DFT results

MACE-MPA-0 (machine-learned potential) gives Ga4AsPSb2 (space group C2/m) (1 + 1 superlattice) an isotropic shear modulus μ (Hill approximation) of 24.32 GPa, a Hill Young's modulus E_H of 63.37 GPa, a ν_VRH of 0.303, an isotropic aggregate V_P of 3.711 km/s, an aggregate shear-wave velocity V_S of 1.972 km/s and a Debye temperature Θ_D from the average sound velocity of 238.3 K.
rVV10 predicts that trigonal U₂CuAuSn₂ (space group P3̄m1, #164) (2/2 SL) has a net magnetic moment μ of 0.92 μ_B/atom.
DFT (PBEsol) gives Cu3FeSe2S2 (space group P-42m) (2 + 2 superlattice) an isotropic shear modulus μ (Hill approximation) of 19.75 GPa, a Hill Young's modulus E_H of 50.67 GPa, a ν_VRH of 0.283, an isotropic aggregate V_P of 3.575 km/s, an aggregate shear-wave velocity V_S of 1.966 km/s and a Debye temperature Θ_D from the average sound velocity of 244.3 K.
DFT (PBEsol) predicts that orthorhombic MnV₂Mo (space group Immm, #71) has a density of states within about 0.4 eV of the Fermi energy of 0.724 states/eV per atom.